## ordered Sc3In0.5Al0.5 [P4/mmm]
r2SCAN meta-GGA results
Bader partial charge averaged over In sites: -2.40 e
Bader partial charge averaged over Al sites: -2.40 e

## Ba2GaTiSe5 (barium gallium titanium selenide) [Cmc21]
r2SCAN+rVV10 results
occupation n_5p per Ba atom: 6.0
band center ε_5p − E_VBM of occupied Ba states: -13.27 eV
occupation n_4s per Ga atom: 1.0
band center ε_4s − E_VBM of occupied Ga states: -8.08 eV
occupation n_4p per Ga atom: 1.8
occupation n_3d per Ti atom: 2.6

## CoSbO2Br [P21/m]
r2SCAN+U+rVV10 results
net magnetization: 0.00 μ_B/atom

## Li6Hf2O7 (lithium hafnium oxide) [C2/c]
r2SCAN meta-GGA results
cohesive energy E_c including the spin-orbit interaction: 5.58 eV atom⁻¹

## Mg3Mn2O8 (magnesium manganese oxide) [Cmce]
r2SCAN+U results
shortest Mn–O distance: 1.68 angstrom
shortest Mg–O distance: 2.01 angstrom

## Co2Sc3B2N3 [I4/mmm]
r2SCAN meta-GGA results
Co 3d projected DOS at the Fermi level (states/eV per Co atom): 0.75
Sc 3d projected DOS at the Fermi level (states/eV per Sc atom): 0.18
B 2p projected DOS at the Fermi level (states/eV per B atom): 0.057
N 2p projected DOS at the Fermi level (states/eV per N atom): 0.030

## intermetallic MgIn4Bi2 [Cmmm]
r2SCAN+rVV10 results
interband ε_2 at 3 eV: 12
interband ε_2 at 5 eV: 3.4

## Sr3EuRhO6 (strontium europium rhodium oxide) [R-3c]
HSE06 hybrid DFT results
calculated electronic band gap: 2.37 eV